DFT results

- Zr2Ge (space group I4/mcm): DFT-r2SCAN bulk modulus K 127 GPa
- ZrTe₅(010)/Ru(0001): r2SCAN+rVV10 work of separation per unit area 1.59 J/m², d_min (film–substrate) 2.49 Å, ΔΦ (ZrTe₅ relative to Ru) -0.541 eV